PBEsol ΔSCF on r²SCAN+rVV10 geometries run on hydroxylated monoclinic HfO2(001), with 7.6 bridging OH per nm², surface Hf atom (bonded to 8 O; 4.2 Å below the adsorbate-free surface's top heavy atom) beside reacted F2 (split into 2 × F (on Hf)), coverage 0.95 per nm² (remark: its lab check passed, but had no case like this; its calibration, in a metal, may not carry over; other products may be lower; less sure for a transition metal in a compound) finished: Hf 4f7/2 core-level binding energy (CLBE, from the surface's pre-adsorption vacuum level, aligned to one measured peak) = 21.21 eV
RPBE run on 6-atom iron cluster on the (100) surface of copper, non-reacted adsorption configuration (remark: the same calculation in r2SCAN+rVV10 missed its lab check; rests on an intact structure that is metastable against reacting with the surface) finished: energy change on going from the flat-lying to the heaped or upright form = 0.09 eV
DFT-PBEsol run on single Mo adatom on Sn-substituted Al(111) (Sn in 1/4 of the top layer) (remark: not checked against measurements; a lower route may have been missed; the adatom is metastable, as it's lower once it enters or rearranges the surface; the adatom is partly embedded, or the surface buckles under it; the added element's arrangement is assumed) finished: adatom migration barrier for hopping in the most favourable direction = 1.208 eV, adatom–surface atom exchange barrier, Eex = 0.349 eV
r²SCAN with semicore states run on amorphous mixed oxide of indium, gallium and zinc in the atomic proportions 3:1:1, O atom (bonded to 1 In and 3 Ga at 1.93 to 2.41 Å), pristine, quenched model 7 (remark: such values missed their lab check; a learned potential made the glass; the sign means little, as η is near 1) finished: ¹⁷O quadrupolar coupling constant C_Q = -2.03 MHz
r²SCAN ΔSCF on HSE06 geometries run on SiO2 on Si(001) (model 3), Si atom (bonded to 1 S at 2.15 Å and 3 Si at 2.30 to 2.36 Å; bonded to the added S; 0.9 Å into the Si from the interface) at a Si dangling bond (backed by three Si, a centre of the Pb family) with added SH (charge 0; 0.3 Å into the amorphous SiO2 from the interface) in a stack (remark: atoms' shifts narrowly missed their lab check; one small model of the interface; the frozen core made Si's shifts 12% too large in test molecules) finished: change in the same atom's Si 2p binding energy on introducing the defect = 0.32 eV
rev-vdW-DF2 run on β-Si3N4(0001) with 6.0 NH2 and 6.0 NH per nm², band of the Si-N stretch of NH2 bonded to Si (3 modes per cell) at the reacting site before the step N-H* + SiPh(OMe)3 → N-SiPh(OMe)2* + MeOH, 1.5 nm² cell (remark: such values missed their lab check in r2SCAN+rVV10) finished: intensity-weighted mean harmonic frequency = 810 cm^-1
r²SCAN+rVV10 run on initially bare Ag(111), after adsorbing 6.9 S per nm², 0.86 nm² cell (remark: a rebuilt layer, which a real surface needn't reach) finished: broken backbonds per supercell = 19
PBEsol on r²SCAN geometries run on Ti5Si3 in P63/mcm, Fe migration by the vacancy mechanism, on Ti's site, paired with a vacancy of Ti (remark: the same calculation in r2SCAN missed its lab check; a lower path may be missing) finished: Q at fixed vacancy concentration = 2.67 eV
r²SCAN+rVV10 run on α-cristobalite SiO2(101) surface with 4.9 single silanol groups/nm², reaction O-Zr(C5H5)(NMe2)2* + H2O2 → O-Zr(C5H5)(NMe2)(OOH)* + HNMe2 (co-reactant's ligand exchange; following O-H* + ZrCp(NMe2)3 → O-Zr(C5H5)(NMe2)2* + HNMe2; the grafted Zr is bonded to one O of the surface), 1.63 nm² supercell finished: theoretical electronic gap of the thin slab model with its surface states following the reaction and release of any volatile product = 3.96 eV
RPBE on rescaled PBEsol geometries run on WSi2, (4 3 -1) surface plane, C11b structure, stepped surface near (110), unreconstructed, energetically favoured step termination (PBEsol, midpoint chemical potentials), edge atom of lowest coordination Si (5 neighbours), stoichiometric termination (remark: not checked against measurements) finished: γ_surf = 2.17 J/m^2
DD-PBE0 on HSE06 geometries run on GaN, complex formed by a Cd substitutional on Ga and a Cd substitutional on Ga, charge -1, spin 1/2, about Cs symmetry, nucleus: Cd with 4 N at 2.15 to 2.19 Å, part of the defect, 2.19 Å from the atom with the most spin, the higher in isotropic coupling's size of 2 such (remark: the isotropic part lacks core polarization) finished: isotropic part of the hyperfine interaction with cadmium-111 = 242 MHz, axial hyperfine parameter b of ¹¹¹Cd (defined by A∥ = a + 2b) = -29.0 MHz
HSE06 on r²SCAN geometries run on amorphous In-Ga-Zn oxide (In:Ga:Zn = 1:4:1), Ga atom (bonded to 5 O; 2.63 Å from the defect) at interstitial H (charge +1; as a hydroxyl; nearest metals Ga at 2.5 Å, Ga at 2.6 Å, Ga at 2.6 Å, Ga at 3.1 Å and Ga at 3.2 Å) (remark: such values missed their lab check; a learned potential made the glass) finished: ⁷¹Ga quadrupole coupling constant (C_Q) = 22.8 MHz